MnNi5Ga4 [P4/mmm, #123] by optB86b-vdW (remark: doubtful: it includes the strain energy of another functional's geometry) -> enthalpy of formation -0.3 eV atom⁻¹
TaPtS3Se [P3m1, #156] by vdW-DF3-opt2 -> enthalpy of formation -0.8 eV atom⁻¹
BeZnHgSe3 [Cm, #8] by PBEsol -> enthalpy of formation -0.5 eV atom⁻¹
Pd2Au3In3 [P-62m, #189] by MACE-MPA-0 (machine-learned potential) -> enthalpy of formation -0.3 eV atom⁻¹
MgHg2S3 [Cm, #8] by LDA (remark: doubtful: it includes the strain energy of another functional's geometry) -> enthalpy of formation -0.7 eV atom⁻¹
BaSrZrTaO6 [P4/nmm, #129] by HSE06 (remark: doubtful: it includes the strain energy of another functional's geometry) -> enthalpy of formation -3.2 eV atom⁻¹
Cs2GeF6 [Fm-3m, #225] by PET-MAD-S 1.6+D3(BJ) (machine-learned potential) -> enthalpy of formation -3.1 eV atom⁻¹
IrCuAl2 [Cmme, #67] by PBEsol -> enthalpy of formation -0.7 eV atom⁻¹
DyHgPb [F-43m, #216] by MS-B86bl -> enthalpy of formation -0.4 eV atom⁻¹
Ca8CuNi3 [Pm, #6] by PET-OMat-S (machine-learned potential) -> enthalpy of formation -0.1 eV atom⁻¹
Nb3WMo4 [P4/mmm, #123] by HSE06 -> enthalpy of formation -0.1 eV atom⁻¹
ZrPt3Ge2Si2 [Pm, #6] by r²SCAN -> enthalpy of formation -0.6 eV atom⁻¹
Cs2LiRhF6 [Fm-3m, #225] by PET-MAD-S 1.6 (machine-learned potential) -> enthalpy of formation -2.6 eV atom⁻¹
LuInO3 [Cmc2_1, #36] by rev-vdW-DF2 -> enthalpy of formation -2.7 eV atom⁻¹
Cu5Co6Ga [Cmmm, #65] by HSE06 (remark: doubtful: it relaxed to a cell whose proportions differ from the given one's by over 8%) -> enthalpy of formation -0.1 eV atom⁻¹
SnPb3 [Pmmn, #59] by HSE06 (remark: doubtful: it includes the strain energy of another functional's geometry) -> enthalpy of formation 0.2 eV atom⁻¹
CsKNa2Te2 [I-4m2, #119] by rSCAN (remark: doubtful: it includes the strain energy of another functional's geometry) -> enthalpy of formation -1.2 eV atom⁻¹
cubic LaTiO3 [Pm-3m] by r²SCAN -> enthalpy of formation -3.5 eV atom⁻¹
ScPd5As [P4/mmm, #123] by r2SCAN+rVV10 -> enthalpy of formation -0.7 eV atom⁻¹
IrPtNi4Si6 [Pmm2, #25] by PBEsol -> enthalpy of formation -0.6 eV atom⁻¹
MnFe2Co4Pt2 [P3m1, #156] by MS0 (remark: doubtful: it includes the strain energy of another functional's geometry) -> enthalpy of formation -0.1 eV atom⁻¹
Hf4CoNi3Si4 [Pm, #6] by MACE-MPA-0 (machine-learned potential) -> enthalpy of formation -0.9 eV atom⁻¹
NbCu2 [I4/mmm, #139] by MS2 -> enthalpy of formation 0.1 eV atom⁻¹
Pb3SnSeTe2S [C2, #5] by HSE06 -> enthalpy of formation -0.4 eV atom⁻¹